Calculated properties

Compound & Case & Functional & Remark & ⁴⁷Ti isotropic hyperfine coupling constant [MHz] & A$_{dip}$(⁴⁷Ti) (A∥ = A$_{iso}$ + 2A_dip) [MHz] \\
\hline
rutile TiO$_{2}$ & substitutional Tc on the Ti site, charge +1, spin 1, about C2 symmetry, nucleus: Ti with 6 O at 1.88 to 2.03 Å, 3.01 Å from the atom with the most spin, mean of 2 alike & hybrid DFT (HSE06) & hardly checked against measurements for such a metal & -4.83 & -0.40 \\